Calculated properties

pristine copper (111) substrate, surface Cu atom (bonded to 9 Cu, and to Ru of the adsorbate; 0.2 Å below the adsorbate-free surface's top heavy atom) beside the adsorbed product of the step RuCp2 → Ru(C5H5)* + C5H5*, adsorbate coverage of 1.14 per nm² by r2SCAN on r2SCAN+rVV10 geometries (remark: the product may have lower forms) → ground-state partial charge on Cu from Bader analysis -0.15 e, final-state partial charge on Cu from Bader analysis, including the charge of the core hole 0.33 e